crystal; case; functional; result
the transition state of the gas-phase ligand exchange Al(CH3)2Cl + SiH2Cl2 → AlH(CH3)Cl + SiHCl2CH3; singlet path; ωB97X-D3(BJ); "interatomic distance R(Al-C) of the cleaving bond 2.06 Å; breaking-bond Al-C MBO 0.64; interatomic distance R(Si-H) of the cleaving bond 1.60 Å; breaking-bond Si-H MBO 0.52; forming Al–H bond length 1.69 Å; MBO(Al···H) for the bond being formed 0.40"
gaseous AlH2(CH3); -; PBE0-D3(BJ); "central Al to ligand C bond distance 1.95 Å; central Al to ligand H bond distance 1.589 Å; intrinsic atomic orbital charge of the central Al atom 0.86 e; Bader charge of the central Al atom 2.25 e"
transition state (Al(CH3)3 + Si(OH)(CH3)(OSiH3)2 → Al(OSi(CH3)(OSiH3)2)(CH3)2 + CH4, gas phase); "singlet path; second reactant: a molecular model of a silanol beside a methyl; surface modeled: a low-k organosilicate"; ωB97X-D3(BJ); "interatomic distance R(Al-C) of the cleaving bond 2.11 Å; breaking-bond Al-C MBO 0.73; interatomic distance R(H-O) of the cleaving bond 1.14 Å; breaking-bond H-O MBO 0.49; forming Al–O bond length 1.91 Å; MBO(Al···O) for the bond being formed 0.55"
pre-reaction complex of the gas-phase ligand exchange Ni(CH2CHCH2)2 + Al(CH3)3 → Ni(CH2CHCH2)(CH3) + Al(CH2CHCH2)(CH3)2; multiplicity: singlet; ωB97X-D3(BJ); "r(Al–C) for the bond made in the reaction 3.15 Å; Mayer bond order of the new Al–C bond made by the reaction 0.06"
reaction of Al(CH3)2Cl with Si2H6 to form Al(SiH3)(CH3)Cl and SiH3CH3 in the gas phase; -; ωB97X-D3(BJ); "reacting Al-C bond length in reactant 1 1.94 Å; Al–C Mayer bond order in the first reactant (reacting bond) 1.10; Hirshfeld partial charge on the Al atom of the first reactant 0.58 e; r_Si–Si (reacting bond, reactant 2) 2.33 Å; order of the reacting silicon-silicon bond in the second reactant from Mayer analysis 0.95; Hirshfeld charge of the reacting Si atom in the second reactant 0.2 e"
transition structure for the gas-phase conversion of Al(CH3)3 and SiH3OH into Al(OSiH3)(CH3)2 and CH4; "singlet path; second reactant: a molecular model of a lone silanol, in its smallest model; surface modeled: silica"; ωB97X-D3(BJ); "interatomic distance R(Al-C) of the cleaving bond 2.11 Å; breaking-bond Al-C MBO 0.71; interatomic distance R(H-O) of the cleaving bond 1.14 Å; breaking-bond H-O MBO 0.51; forming Al–O bond length 1.91 Å; MBO(Al···O) for the bond being formed 0.54"
gaseous AlMe2Cl(NCMe); NCMe: acetonitrile; PBE0-D3(BJ); "distance from the central Al to the ligand C atom 1.958 Å; distance from the central Al to the ligand Cl atom 2.159 Å; distance from the central Al to the ligand N atom 2.034 Å; intrinsic atomic orbital (IAO) charge of the central Al atom 1.05 e; QTAIM charge on the central Al 2.38 e"
gaseous AlMe2(NH3); name: amminedimethylaluminium; ωB97X-D3(BJ); "Al–C distance (center to ligand) 1.984 Å; Al–N distance 2.100 Å; C–Al–C angle 116 deg; angle C-Al-N 98 deg"
gaseous Al(iPr)Cl⁻; singlet, anion of: chloro(isopropyl)aluminium; ωB97X-D3(BJ); "Al–C distance (center to ligand) 2.058 Å; Al–Cl distance 2.301 Å; angle C-Al-Cl 96 deg"
gas-phase reaction Al(CH3)3 + Si(OH)2(OSiH3)2 → Al(OSi(OH)(OSiH3)2)(CH3)2 + CH4; "second reactant: a molecular model of a geminal silanol; surface modeled: silica"; ωB97X-D3(BJ); "reacting Al-C bond length in reactant 1 1.96 Å; Al–C Mayer bond order in the first reactant (reacting bond) 1.05; Hirshfeld partial charge on the Al atom of the first reactant 0.59 e; bond distance d(H–O) (reactant 2, reacting bond) 0.96 Å; MBO(H–O) for the reacting bond in the second reactant 0.93"
gaseous AlMe(SiH3)⁺; singlet, cation of: methyl(silyl)aluminium; ωB97X-D3(BJ); "Al–C distance 1.906 Å; Al–Si distance 2.441 Å; angle C-Al-Si 180 deg"
protolysis transition state (Al(CH3)3 + CH3CH(CH3)OH → Al(CH3CH(CH3)O)(CH3)2 + CH4, gas phase); singlet reaction channel; ωB97X-D3(BJ); "interatomic distance R(Al-C) of the cleaving bond 2.14 Å; breaking-bond Al-C MBO 0.66; interatomic distance R(H-O) of the cleaving bond 1.19 Å; breaking-bond H-O MBO 0.47; forming Al–O bond length 1.88 Å; MBO(Al···O) for the bond being formed 0.60"
gaseous AlMe(NH3); name: ammine(methyl)aluminium; ωB97X-D3(BJ); "Al–C distance 2.018 Å; Al–N distance 2.248 Å; angle C-Al-N 86 deg"
reactant complex of the gas-phase ligand exchange IrCp(CO)2 + AlCl3 → IrCl(CO)2 + AlCpCl2; multiplicity: singlet; ωB97X-D3(BJ); "r(Al–C) for the bond made in the reaction 3.13 Å; Mayer bond order of the new Al–C bond made by the reaction 0.09"
the product complex of the gas-phase ligand exchange Ru(CH3)Cp(CO)2 + AlH3 → RuHCp(CO)2 + AlH2(CH3); singlet; ωB97X-D3(BJ); "r(Al–C) for the bond made in the reaction 1.97 Å; Mayer bond order of the new Al–C bond made by the reaction 1.06"
gaseous AlMeF2⁺; doublet, cation of: difluoro(methyl)aluminium; ωB97X-D3(BJ); "Al–C distance 2.217 Å; Al–F distance (center to ligand) 1.608 Å; angle C-Al-F 106 deg; F–Al–F angle 147 deg"